1. monoclinic Au2PdInSn4 in P2/m: r2SCAN d_min(Pd–first shell) 2.713 Å, longest center-to-vertex distance in the Pd coordination polyhedron 2.795 Å
2. monoclinic PtPdTe2Se2 in Pm: PBEsol d_min(Pd–first shell) 2.568 Å, longest center-to-vertex distance in the Pd coordination polyhedron 2.673 Å
3. monoclinic PdRuCo8 in P2/m: PBEsol d_min(Pd–first shell) 2.530 Å, longest center-to-vertex distance in the Pd coordination polyhedron 2.583 Å
4. monoclinic Zr2Pd5Zn5 in Cm: PBE d_min(Pd–first shell) 2.481 Å, longest center-to-vertex distance in the Pd coordination polyhedron 3.170 Å
5. monoclinic Pd4GeSi in C2/m: PBEsol d_min(Pd–first shell) 2.426 Å, longest center-to-vertex distance in the Pd coordination polyhedron 3.098 Å
6. PdPt3SiGe3 in Pm: PBEsol d_min(Pd–first shell) 2.488 Å, longest center-to-vertex distance in the Pd coordination polyhedron 3.001 Å
7. PdNi3SiGe3 in Pm: PBEsol d_min(Pd–first shell) 2.420 Å, longest center-to-vertex distance in the Pd coordination polyhedron 2.874 Å
8. monoclinic VPd3Ni2SiGe2 in Pm: PBEsol d_min(Pd–first shell) 2.488 Å, longest center-to-vertex distance in the Pd coordination polyhedron 3.178 Å